ZrTi2MoZn2 in Cmmm, #65, uniaxial strain ∥ [001]: -3% | HSE12s | volume: 16.6 Å³/atom
In2AlSbAs2 in P-3m1, #164 | DFT-PBEsol | density of states within about 0.2 eV of the Fermi level: 0.452 states/eV per atom
CaFe3O4 in Pm-3m, #221, parallel magnetic moments | DFT-PBEsol | density of states within about 0.2 eV of the Fermi level: 0.693 states/eV per atom | spin polarisation near the Fermi level: -99.64 % | largest spin moment on one atom: 3.431 μB
L21 TiFe2Sn | SG4 | bulk modulus: 206 GPa
MnZnF4 in C2/c, #15 | DFT-r2SCAN | net moment: 0.83 μB/atom
WAu5 in Cmmm, #65 | HISS | computed band gap: 0.00 eV
Ir8Ga in I4/mmm | DFT-r2SCAN | density: 20.68 g/cm³ | mean distance to the nearest neighbour: 2.685 Å | lattice constant a: 8.166 Å | lattice constant c: 3.871 Å | mean distance from the Ir site to its 12 nearest neighbours: 2.725 Å
LaSiTe3 in P-31m | rev-vdW-DF2 | energy of formation: -0.75 eV/atom
CdHgZn3S5 in R3m | MACE-MPA-0 (machine-learned potential) | elastic constant C44: 18.00 GPa | Poisson's ratio (Hill average): 0.334 | longitudinal speed of sound in a polycrystal: 4.252 km/s | transverse speed of sound in a polycrystal: 2.123 km/s | elastic Debye temperature: 250.6 K
FePd2Ni in P2/m, #10, P = 12 GPa | DFT-PBEsol | volume: 12.4 Å³/atom
InScAl2N4 in P3m1 | GW (G₀W₀@HSE06) | computed smallest direct gap: 3.049 eV
BaPd2Sb2 in I4/mmm | DFT-PBEsol | volume: 24.1 Å³/atom
PbHg2ZnTe4 in R3m, #160 | DFT (LDA) | hole mass (harmonic mean over directions): 0.214 m_e
Sb2As2Te3 in Pm, #6, P = 6 GPa | DFT (LDA) (remark: doubtful) | density of states within about 0.4 eV of the Fermi level: 0.221 states/eV per atom
Sn4CSi3 in Amm2, #38, biaxial ε∥ = -0.5%, (001) plane | DFT-r2SCAN | lattice constant a: 4.050 Å | lattice constant b: 8.187 Å | lattice constant c: 11.65 Å | density: 4.909 g/cm³ | mean distance to the nearest neighbour: 2.318 Å | shortest distance from C to its first shell of neighbours: 2.245 Å
In2TiF6 in P-3m1, #164, +2.4% uniaxial deformation along [1-100], cell otherwise fixed | PET-MAD-S 1.6 (machine-learned potential) | energy relative to the unstrained cell: 1.517 meV/atom | uniaxial stress, positive in tension: 1.125 GPa
CuCd2InS4 in Cm, #8 | DFT (LDA) | energy of formation: -0.60 eV/atom
RbCaSbBr6 in P312, #149 | DFT-HSE06 | lattice constant a: 7.429 Å | lattice constant c: 7.603 Å | density: 3.321 g/cm³ | mean distance to the nearest neighbour: 2.899 Å
Bi2RuFeO6 in Cm, #8 | MACE-MPA-0 (machine-learned potential) | lowest optical phonon at the zone centre (negative if imaginary): -41.62 cm⁻¹
Ni6Cu5Al in Immm, #71, uniaxial strain ∥ [010]: +2% | EAM (force field) | volume: 11.7 Å³/atom
Sc4SeTe2 in R-3m, #166, biaxial ε∥ = -0.5%, (11-20) plane | PET-OMat-S (machine-learned potential) | energy relative to the unstrained cell: 0.465 meV/atom | mean in-plane stress, positive in tension: -0.610 GPa
SrRuTeO6 in P312, #149, biaxial ε∥ = -2.25%, (0001) plane | mTASK | largest spin moment on one atom: 1.598 μB
CoPt3 in Cmmm | PET-OMat-S (machine-learned potential) (remark: without LO-TO splitting) | top optical phonon: 209 cm-1
Cd2Mg4S5Se in P3m1, #156, [11-20], [0001] shear strain component = +4.5% | MS0 | mean electron mass: 0.28 m_e